{"compound": "O4 Ru1 Ta1", "space_group": "I4₁md", "method": "PBEsol", "net magnetization [μB per atom]": 0.11}
{"compound": "Fe3 Mn2 Ni2 Pd3 (110) surface", "space_group": "P4mm", "system": "film thickness 7.6 Å", "method": "r2SCAN", "remark": "not the ground state", "net magnetization [μB per atom]": 2.04}
{"compound": "BaEuCu2Ga4", "space_group": "Amm2", "method": "r2SCAN", "net magnetization [μB per atom]": 0.89}
{"compound": "Br6 Mg2 Ni1", "space_group": "C2/m", "method": "r²SCAN+rVV10", "net magnetization [μB per atom]": 0.22}
{"compound": "Ir2 V1 (001) surface", "space_group": "I4₁/amd", "system": "film thickness 17.3 Å", "method": "optB88-vdW", "net magnetization [μB per atom]": 0.08}
{"compound": "Ag1 Co4 Mn1 Se3 Te5", "space_group": "Cm", "method": "HSE06", "net magnetization [μB per atom]": 0.29}
{"compound": "TiCl3", "space_group": "C2/c", "system": "sheet, 2 layers", "method": "HSE06+D3(BJ)", "net magnetization [μB per atom]": 0.25}
{"compound": "Cl6 Mn1 Sn1 Tl2 (112̄0) surface", "space_group": "R3̄", "system": "film thickness 11.1 Å", "method": "LDA", "remark": "not the ground state", "net magnetization [μB per atom]": 0.50}
{"compound": "Ni1 O3 Pt1 (112̄0) surface", "space_group": "R3̄", "system": "film thickness 10.3 Å", "method": "HSE06", "remark": "not the ground state", "net magnetization [μB per atom]": 0.30}
{"compound": "F8 Ni2 Sr1 Zn1 (010) surface", "space_group": "Cmmm", "system": "film thickness 10.5 Å", "method": "HSEsol", "net magnetization [μB per atom]": 0.33}
{"compound": "Ag2 Cr2 S6 Sb1 (010) surface", "space_group": "C2/m", "system": "film thickness 5.4 Å", "method": "TM", "net magnetization [μB per atom]": 0.45}
{"compound": "LiTiSi2O6", "space_group": "C2/c", "system": "(001) surface, 7.4 Å film", "method": "HSE06", "net magnetization [μB per atom]": 0.10}
{"compound": "PuCl3", "space_group": "P63/m", "system": "(0001) surface, 6.2 Å film", "method": "MVS", "net magnetization [μB per atom]": 1.25}
{"compound": "Ba1 Ca1 Co1 O6 W1", "space_group": "F4̄3m", "method": "PBEsol", "net magnetization [μB per atom]": 0.30}
{"compound": "Co2 Ga4 Ru1 Y1 (101̄0) surface", "space_group": "R3̄m", "system": "film thickness 4.7 Å", "method": "HSE12s", "net magnetization [μB per atom]": 0.58}
{"compound": "Fe1 Sb1 Zr1 (112̄0) surface", "space_group": "P6₃mc", "system": "film thickness 10.8 Å", "method": "HISS", "net magnetization [μB per atom]": 0.76}
{"compound": "VRhSb", "space_group": "F-43m", "system": "(110) surface, 10.6 Å film", "method": "LDA", "net magnetization [μB per atom]": 0.32}
{"compound": "BaSrLaFeO6", "space_group": "F-43m", "method": "HLE16", "remark": "not the ground state", "net magnetization [μB per atom]": 0.30}
{"compound": "F6 Fe1 Fr3 (110) surface", "space_group": "Fm3̄m", "system": "film thickness 13.5 Å", "method": "sX-LDA", "net magnetization [μB per atom]": 0.50}
{"compound": "Hf1 N4 U3", "space_group": "Pm3̄m", "method": "PBEsol+SOC", "net magnetization [μB per atom]": 0.28}
{"compound": "Co3 Fe2 Pt5 (110) surface", "space_group": "P4/mmm", "system": "film thickness 3.8 Å", "method": "PBEsol", "net magnetization [μB per atom]": 1.48}
{"compound": "B20 CrGe", "space_group": "P213", "system": "(001) surface, 9.4 Å film", "method": "r2SCAN", "remark": "doubtful", "net magnetization [μB per atom]": 0.48}
{"compound": "Cl6 Hg1 K2 Mn1 (110) surface", "space_group": "P1̄", "system": "film thickness 14.4 Å", "method": "GAM", "remark": "not the ground state", "net magnetization [μB per atom]": 0.50}
{"compound": "Ag1 Co3 Cu2 (112̄0) surface", "space_group": "P3m1", "system": "film thickness 7.7 Å", "method": "optPBE-vdW", "net magnetization [μB per atom]": 0.84}
{"compound": "Ag2 Co2 O6 Te1", "space_group": "C2/m", "method": "r2SCAN", "net magnetization [μB per atom]": 0.55}
{"compound": "Ag2 Ni1 O2 Se2 Sr2", "space_group": "I4/mmm", "method": "PBEsol", "net magnetization [μB per atom]": 0.08}
{"compound": "Co1 Ir2 Ru1 (100) surface", "space_group": "I4/mmm", "system": "film thickness 3.7 Å", "method": "PBEsol", "remark": "doubtful: the cells may be in different spin or electronic states, so their differences needn't come from the stated change", "net magnetization [μB per atom]": 0.46}
{"compound": "Co1 Ir4", "system": "slab model of the (0001) surface, around 11 Å thick, {111} surface in the parent cubic setting, substitutional Rh on the outermost Ir sites", "method": "MS1", "net magnetization [μB per atom]": 0.39}
{"compound": "Ni5Si", "space_group": "Pmmn", "method": "r2SCAN", "net magnetization [μB per atom]": 0.28}
{"compound": "Fe1 Ni2 (001) surface", "space_group": "Cmcm", "system": "film thickness 7.0 Å", "method": "HISS", "remark": "doubtful: the cells may be in different spin or electronic states, so their differences needn't come from the stated change", "net magnetization [μB per atom]": 1.70}
{"compound": "Al1 Co1 F6", "space_group": "R3̄", "method": "HSE06", "net magnetization [μB per atom]": 0.50}
{"compound": "Fe5 Sn1", "space_group": "P3̄m1", "method": "r2SCAN", "net magnetization [μB per atom]": 2.19}